Calculated properties

| formula | case | method | remark | C 2p contribution to the orbital occupied by the extra electron at the optimized anion geometry [%] | N 2p contribution to the orbital occupied by the extra electron at the optimized anion geometry [%] | H 1s contribution to the orbital occupied by the extra electron at the optimized anion geometry [%] | C 2s contribution to the orbital occupied by the extra electron at the optimized anion geometry [%] | Al 3p contribution to the orbital occupied by the extra electron at the optimized anion geometry [%] | share of the attached electron's orbital in the relaxed anion not accounted for by the isolated atoms' occupied shells [%] |
|---|---|---|---|---|---|---|---|---|---|
| gaseous AlMe2(iPr-amd) | name: (N,N'-diisopropylacetamidinato)dimethylaluminium | ωB97M-V//ωB97X-D3(BJ) | the ion is at best metastable | 46 | 28 | 8 | 6 | 5 | 7 |